First-principles data

bare α-Al2O3(0001), W atom (in Cl2OW; bonded to O and 2 Cl, and to 2 O of the surface) of reacted WOCl4 (split into Cl2OW (on Al and O) and 2 × Cl (on Al)), coverage 0.73 per nm²; HSE06 ΔSCF on r2SCAN+rVV10 geometries (remark: not checked against measurements; other products may be lower; less sure, as electrons probably drifted into a level that the hole pulls down; less sure for a transition metal in a compound); W 4f7/2 core-electron binding energy shift (ΔCEBE) from W attached to O and 4 Cl in gaseous WOCl<sub>4</sub> -2.06 eV
clean Mo(110) surface, W atom (bonded to 4 N, and to Mo of the surface) of intact adsorbed W(NtBu)2(NMe2)2, surface concentration Γ = 0.65 nm⁻²; PBEsol ΔSCF on r2SCAN+rVV10 geometries (remark: not checked against measurements; partly dissociated, with a bond stretched by over 18%; at best metastable, as a reacted form is lower; less sure for a transition metal in a compound); core-level W 4f7/2 binding-energy shift (relative to W bonded to 4 N in gaseous W(NtBu)2(NMe2)2, after adding the adsorbate-free surface's work function) -1.28 eV
α-cristobalite SiO2(101) with 4.9 single silanols per nm², W atom (in C2H5Cl3W; bonded to C and 3 Cl, and to O of the surface) of the adsorbed product of the step O-WCl4* + BEt3 → O-WEtCl3* + BEt2Cl (earlier: WCl5 binds at O-H and loses Cl as HCl), coverage 0.61 per nm²; HSE06 ΔSCF on r2SCAN+rVV10 geometries (remark: not checked against measurements; the product may have lower forms; about the mean of a spin-split line; less sure for a transition metal in a compound); W 4f7/2 CLS relative to W coordinated to 6 F in an isolated WF<sub>6</sub> molecule -5.43 eV